Calculated properties

crystal; space group; case; functional; remark; result
monoclinic HfLaN2I; P2_1/m; under an applied pressure of 2 GPa; DFT-PBEsol; without LO-TO splitting; highest-frequency Γ mode without LO–TO splitting 671 1/cm
MgPd3Pt2; P-3m1; on the lattice of MgPd3Ag2; EAM (force field); -; frequency of the lowest Γ-point optical mode (negative values denote imaginary frequencies) 61.22 1/cm
monoclinic Al2HF5; C2; -; evGW0@PBEsol; -; calculated Eg 11.48 eV
trigonal PbBaBO3Br; P3; -; DFT-PBEsol; -; volume 22.3 Å³/atom
monoclinic Tl3SbS3; Cm; -; DFT-r2SCAN; -; volume 33.0 Å³/atom
orthorhombic AlZn2Hg3; Cmmm; -; vdW-DF-C09; doubtful: it relaxed to a cell whose proportions differ from the given one's by over 8%; volume 17.8 Å³/atom
trigonal BiSrKBr6; P312; -; DFT-PBEsol; -; incompressibility 11 GPa
monoclinic GaIn3P3As; Pm; under an applied pressure of 4 GPa; DFT-r2SCAN; -; frequency of the lowest Γ-point optical mode (negative values denote imaginary frequencies) 52.99 1/cm